Calculated properties

Crystal; Space group; Case; Theory; Remark; Result
the gas-phase insertion Ta(CH3)3Cl2 + GeH2 → Ta(GeH2CH3)(CH3)2Cl2; -; -; r2SCAN-D4//ωB97X-D3(BJ); "the same calculation in ωB97M-V missed its lab check on activation energies; part of the path wasn't followed, so the barrier may be higher"; 298 K enthalpy of the transition structure on the singlet PES relative to infinitely separated reactants -16.5 kJ mol⁻¹
reaction Ta((CH3)3CN)(HN(CH3)2)(N(CH3)2)(NH2)* → Ta((CH3)3CN)(N(CH3)2)(NH2)* + HN(CH3)2* on N-terminated ε-TaN(10-11); -; -; rev-vdW-DF2; -; "transition-state Ta–N bond length for the bond being broken 3.26 angstrom; abs(ν_imag) at the TS, rigid slab 93 cm-1; total net Bader charge of the adsorbed species in the TS geometry -0.26 e; ZPE(TS) − ZPE(reactant state) -0.13 eV"
the reaction NiCp(NO)* + H* → Ni(NO)* + CpH* on Ni-terminated δ-Ni2Si(100) (axes b < a < c) precovered with 7.6 H per nm²; -; 1.05 nm² cell; r2SCAN+rVV10//rev-vdW-DF2; "the same calculation in rev-vdW-DF2 missed its lab check on clean surfaces' barriers; the layer rearranges into a higher form than its reference, and a lower one may exist; the surface itself rearranges; the barrier may be too low, as DFT didn't follow the whole path; DFT didn't follow the whole path"; transition-state energy relative to the separately adsorbed reactants 0.79 eV
clean GaAs(110) surface; -; "C atom (in C2H5; bonded to 2 H and C, and to Ga of the surface) of reacted GaEt3 (split into C4H10Ga (on As) and C2H5 (on Ga)), coverage = 0.74/nm2"; r2SCAN+rVV10; other products may be lower; "interatomic distance between bonded C and H atoms 1.09 angstrom; r(C-C) 1.52 angstrom; length of the C-Ga bond to the substrate 1.98 angstrom; height relative to the topmost heavy atom of the surface before adsorption 1.6 angstrom"
quartz (silica); P3₂21, no. 154; Va_O-Mg_Si complex, net magnetization 0 μB (q = 0), 1 μB (q = -1), metastable geometry for q = -1; DD-r2SCAN; "one vibration describes it poorly; from an extrapolated curve; such values missed their lab check"; Huang-Rhys parameter for charge state -1, from the relaxed geometry of charge state 0 240
O dangling bond (backed by three Hf) with F in place of the O near the interface of amorphous HfO2 on monolayer MoS2; -; 2.0 angstroms inside the HfO₂ (amorphous) from interface 1; HISS; "one site in one model; not checked against measurements"; passivation reaction energy (negative if exothermic) exchanging atoms with F2 molecules and O2 molecules (Fermi level at mid-gap of monolayer MoS2) -2.50 eV
beta-silicon carbide; -; Pt_Si, total spin moment of 1 μB in the +1 charge state and 2 μB in the 0 charge state; HSE06 hybrid DFT; "the spin is unsure; from an extrapolated curve; such barriers missed their lab check, and real ones can be far lower"; "height of the crossing point above the initial-state minimum in the configuration coordinate diagram, electron capture at q = +1 0.39 eV; classical activation energy for hole capture at charge 0, from the CC diagram 0.87 eV"
amorphous oxide of In and Zn in the atomic ratio 1:5; -; "Zn atom (bonded to 4 O; 3.71 Å from the defect) at interstitial H (charge -1; as H on metal; nearest metals Zn at 1.7 Å, Zn at 1.7 Å, Zn at 1.7 Å, Zn at 3.3 Å and Zn at 3.4 Å)"; r2SCAN meta-GGA; "not checked against measurements; a learned potential made the glass; usually not the lowest form at this charge; without the cell's charged background, about 0.2 eV higher per unit of positive charge; with the core hole its sign may differ"; "Zn 1s XPS binding energy shift (initial-state approximation) referenced to the mean of all Zn sites in the defect-free film -0.19 eV; Zn 1s BE shift (initial state only, same atom, defective minus pristine) -0.24 eV"
hydroxylated m-HfO₂(1̄11) (2.3 terminal OH nm⁻², 2.3 bridging OH nm⁻²); -; reaction O-H* + SiH3Cl → O-SiH3* + HCl (first ligand exchange), 1.31 nm² surface cell; r2SCAN+rVV10; -; "highest occupied level of the slab relative to the vacuum level before the reaction -7.02 eV; vacuum-referenced LUMO level of the slab prior to the reaction -2.18 eV"
amorphous oxide of Ga and Zn in the atomic ratio 1:1; -; "Zn atom (bonded to 4 O; 3.41 Å from the defect) at an O vacancy holding two H (charge 0; as two H on metals; the missing O was bonded to 2 Ga and 1 Zn; nearest metals Ga at 1.8 Å, Ga at 2.1 Å, Zn at 2.1 Å, Ga at 3.5 Å and Zn at 3.7 Å)"; LAK on r2SCAN geometries; "such values missed their lab check; a learned potential made the glass"; C_Q(⁶⁷Zn) 16.5 MHz
ZB indium phosphide; -; Os_In, total spin moment of 0 μB in the +1 charge state and 1 μB in the 0 charge state; r2SCAN meta-GGA; -; "configuration-coordinate difference ΔQ between the q = +1 and q = 0 equilibrium geometries 2.23 amu^½ Å; largest atomic displacement between the +1 and 0 charge states 0.10 angstrom"
splitting of surface-bound CCHCHCHCC into surface-bound CHCHCHC and C2 on the Si-terminated (210) face of TiSi (b shortest, a longest); -; -; r2SCAN+rVV10//rev-vdW-DF2; "the same calculation in rev-vdW-DF2 missed its lab check; a much lower path may exist"; barrier height from the adsorbed reactant to the transition state 1.65 eV
reactant complex of the gas-phase protolysis Ru(Me-amd)2(CO)2 + HN(CH3)2 → Ru(N(CH3)2)(Me-amd)(CO)2 + HMe-amd; -; "singlet; HMe-amd: N,N'-dimethylacetamidine, Me-amd: N,N'-dimethylacetamidinate"; ωB97X-D3(BJ); -; "entropy difference ΔS vs. free reactants (298 K, 1 bar) -202.5 J/(mol K); total Hirshfeld charge of the reactant 1 fragment -0.12 e"
the third transition state in the aqueous oxidation of the Al-P bond of AlCl2(H2O)-PH2 (a cluster model of AlP) by H2O2; -; "3 further explicit waters, etchant at 1 mol/L, multistep oxidation; at this point: 2 H transfers"; B3LYP-D4/C-PCM; -; "d(Al–P) for the bond to the leaving group 2.612 angstrom; imaginary frequency magnitude 605 cm-1"
2H-molybdenum diselenide; -; Er_Mo; DD-RSH-CAM; "a charge may not be stable; this method missed its lab check"; minimum stable charge state -3 e
MgZn7Se8; F-43m; interstitial W, an ordered alloy; r2SCAN meta-GGA; -; "nearest-neighbour W–Se distance, charge state +3 2.70 angstrom; nearest-neighbour W–Zn distance, charge state +2 2.61 angstrom; nearest-neighbour W–Zn distance, charge state +1 2.58 angstrom; nearest-neighbour W–Zn distance, charge state 0 2.57 angstrom"
the reaction Cu(P(CH3)3)(Cp)* → Cu(Cp)* + P(CH3)3* on Al-terminated θ-CuAl2(001) precovered with 6.6 CH3 per nm²; -; 1.83 nm² cell; RPBE//rev-vdW-DF2; "the surface itself rearranges; the layer rearranges into a higher form than its reference, and a lower one may exist; the reactant is unbound in this method, so this means little"; barrier height from the adsorbed reactant to the transition state 2.49 eV
individual Cu adatom on top of the second pseudomorphic Cu layer on Pt(111); -; -; transition-state theory on r2SCAN+rVV10 with PBEsol's prefactor; "not checked against measurements; it's partly embedded in the top layer; the slab's magnetism may be an artefact; the added element's arrangement is assumed; the prefactor is assumed, and may be tenfold off; only a scale, as the barrier is under 3 kT"; "site-exchange rate per path with a top-layer atom, 100 °C 2.7e+11 s⁻¹; site-exchange rate per path with a top-layer atom, 250 °C 6.2e+11 s⁻¹; site-exchange rate per path with a top-layer atom, 400 °C 9.7e+11 s⁻¹"
non-crystalline In–Ga–Zn oxide with [In]:[Ga]:[Zn] = 1:1:2; -; "H atom (neighbours Ga at 1.62 Å (which has 3 O), Ga at 1.78 Å (4 O); nearest O at 2.48 and 2.50 Å) at an O vacancy with one H 3.1 Å away (charge -1; as H on metal; the missing O was bonded to 2 Ga and 1 Zn; the metals nearest to the vacant site are In at 1.8 Å, Zn at 2.1 Å, Ga at 2.7 Å, In at 3.0 Å and Ga at 3.1 Å)"; HSE06 on r2SCAN geometries; "such values missed their lab check, which had only other elements; a learned potential made the glass; it may ionize in a larger cell; metals trap two of the electrons, and in HSE06 such forms are almost never as stable as charge +1"; "C_Q(²H) 0.084 MHz; EFG tensor asymmetry 0.22"
o-phase Hf₀.₅Zr₀.₅O₂ MIM stack (TiN(111) electrodes, O excess of 5.6 atoms nm⁻²); -; "O atom (bonded to 3 Ti at 2.18 to 2.19 Å and 2 Zr at 2.27 to 2.36 Å; 2.9 Å from the defect's centre; 1.3 Å outside the electrode's outer plane that the polarization points away from) at H on O's site (1.2 Å outside the electrode's outer plane that the polarization points away from) in a stack"; LAK ΔSCF on r2SCAN geometries; "atoms' shifts narrowly missed their lab check; one small model of the interface; the oxide has a head-to-head domain wall; the shift's zero is unsure by a few tenths of an eV"; O 1s BE shift with respect to the mean pristine orthorhombic Hf₀.₅Zr₀.₅O₂ line between 3 and 5.5 Å from the metal -0.35 eV
amorphous oxide of In and Zn in the atomic ratio 1:2; -; "Zn atom (bonded to 4 O; 2.99 Å from the defect) at an O vacancy holding two H (charge 0; as two H on metals; the missing O was bonded to 1 In and 3 Zn; nearest metals Zn at 1.8 Å, In at 1.8 Å, Zn at 2.2 Å, Zn at 2.7 Å and In at 3.2 Å)"; r2SCAN meta-GGA; "not checked against measurements; a learned potential made the glass; with the core hole its sign may differ"; "Zn 1s XPS binding energy shift (initial-state approximation) referenced to the mean of all Zn sites in the defect-free film -0.08 eV; Zn 1s BE shift (initial state only, same atom, defective minus pristine) -0.04 eV"
c-boron nitride; -; Mnᵢ; HSE06 hybrid DFT; "a lower state may be missing; less sure for a partly filled d or f shell; the host's gap may be too narrow; this method missed its lab check"; "(+1/+2) thermodynamic transition level above the valence band edge 0.88 eV; (+1/+2) thermodynamic transition level below the conduction band edge 4.91 eV"
Lu-doped layered hexagonal GaN (33.3% of cation sites, layers held flat); -; Ga₃₂Lu₁₆N₄₈ SQS supercell, one configuration, coherent with wurtzite (0001) at +2% biaxial strain; HSE06 on r2SCAN+rVV10 geometries; this method missed its lab check; theoretical energy band gap (counting any defect levels) 2.47 eV
gaseous SiCl3(hfac); -; name: trichloro(hexafluoroacetylacetonato)silane; G0W0@ωB97X-D3(BJ)//ωB97X-D3(BJ); -; "ionisation energy of occupied level 13, counted from the highest, degenerate levels grouped 15.6 eV; ionisation energy of occupied level 14, counted from the highest, degenerate levels grouped 15.6 eV; ionisation energy of occupied level 15, counted from the highest, degenerate levels grouped 15.7 eV; ionisation energy of occupied level 16, counted from the highest, degenerate levels grouped 16.3 eV; ionisation energy of occupied level 17, counted from the highest, degenerate levels grouped 16.9 eV; ionisation energy of occupied level 18, counted from the highest, degenerate levels grouped 17.3 eV"
ordered Mg₀.₅Zn₀.₅Se; P4̄m2, no. 115; B_Mg, chemically ordered alloy, elemental reservoirs (Δμi = 0 for all species); r2SCAN+rVV10 with HSE06 band edges; not checked against measurements; "formation energy with the Fermi level at midgap 3.71 eV; stable charge state q at midgap EF 1 e"
beta-Ga2O3; C2/m; S on O's site next to a vacancy of O, on the O site with 3 Ga neighbours at a mean 1.91 Å and the O site with 3 Ga neighbours at a mean 1.91 Å, net spin 0 μB at charge +2 and 1 μB at charge +1, in a metastable form at charge +2; HSE06 hybrid DFT; "one charge is never the lowest (negative U); one vibration describes it poorly; from an extrapolated curve; such values missed their lab check"; Huang-Rhys parameter for charge state +1, from the relaxed geometry of charge state +2 77
amorphous In-Ga-Zn oxide (In:Ga:Zn = 2:1:3); -; "Zn atom (bonded to 4 O; 3.43 Å from the defect) at interstitial H (charge -1; as a hydroxyl; nearest metals Zn at 2.3 Å, In at 2.5 Å, Zn at 2.6 Å, In at 2.8 Å and In at 2.8 Å)"; HSE06 on r2SCAN geometries; "such values missed their lab check; a learned potential made the glass; it may ionize in a larger cell; metals trap two of the electrons, and in HSE06 such forms are almost never as stable as charge +1"; C_Q(⁶⁷Zn) 12.8 MHz
α-Al2O3; R-3c; Re on Al's site, charge +1, spin 3/2, about C3 symmetry, nucleus: Al with 6 O at 1.82 to 2.01 Å, 2.87 Å from the atom with the most spin, mean of 3 alike; DD-PBE0 on HSE06 geometries; the isotropic part lacks core polarization; "isotropic ²⁷Al HFCC 4.96 MHz; ²⁷Al anisotropic hyperfine constant b (A∥ = a + 2b) 0.78 MHz"
SiH₂Cl₂ on C-type (bixbyite) In₂O₃(111) after fluorination to 10.1 F per square nanometre; -; undissociated, 0.56 molecules/nm²; r2SCAN+rVV10; "one of several forms of this termination; at best metastable, as a reacted form is lower in r2SCAN+rVV10"; "deformation energy of the substrate 0.56 eV; ΔE_def of the adsorbate 0.72 eV; interaction energy of adsorbate and substrate frozen in their adsorbed geometries -2.03 eV; dispersion component of the adsorption energy from the nonlocal correlation functional -0.35 eV; ΔZPVE upon adsorption 0.04 eV; highest adsorbate harmonic frequency 2295 cm-1"
W(110) with 0.9×10¹⁴ cm⁻² Cl adsorbed on the terrace; -; etch step *WCl2 + *Cl → WCl3(g) (the W is an adatom, and takes Cl from the terrace), surface unit cell of 1.13 nm²; RPBE//r2SCAN+rVV10; "not checked against measurements; a higher saddle may lie on the way; the open-shell product is less sure"; overall barrier including desorption (largest rise from any state to a later one) 4.82 eV
cassiterite (tin dioxide); -; Cr_Sn, charge +2, spin 1, about C2v symmetry, nucleus: O with 1 Cr at 1.67 Å and 2 Sn at 2.24 Å, 1.67 Å from the atom with the most spin; PBEsol on HSE06 geometries; -; "isotropic hyperfine interaction with the oxygen-17 nucleus 2.26 MHz; anisotropic part b of the ¹⁷O hyperfine interaction (A∥ = a_iso + 2b) 0.59 MHz; electric quadrupole interaction constant eQV_zz/h of O-17 -1.70 MHz; Voronoi spin population of the atom -0.042 electrons"
Ti(Hf) substitutional point defect at the 180° domain wall with (010) wall plane in FE orthorhombic Pca2_1 Hf₀.₅Zr₀.₅O₂; -; tetragonal motif maintained, polar layers lined up, layer-by-layer cation alternation along the c axis, 0 charge state, defect at x = 0, y = 0, z = 0 of the nonpolar parent cell, 1 defect per 53 Å² of domain wall; PBEsol on r2SCAN+rVV10 geometries; not checked against measurements; "defect–wall interaction energy, with attraction counted as positive 0.190 eV; absolute domain-to-domain energy difference of the defect 0.000 eV"